We ran LAK on r2SCAN geometries on an O atom (neighbours Ga at 1.87 Å (which has 4 O), In at 2.11 Å (4 O), In at 2.12 Å (5 O); 3.29 Å from the defect) at an O vacancy (charge 0; the missing O was bonded to 3 In and 1 Ga; nearest metals In at 1.6 Å, In at 2.2 Å, In at 2.5 Å, Ga at 2.6 Å and Zn at 3.4 Å) in amorphous InGaZnO4 of low density (4.75 g/cm³) (remark: such values missed their lab check; a learned potential made the glass) and found that its quadrupole coupling C_Q of ¹⁷O is 4.83 MHz and its field-gradient asymmetry η is 0.70.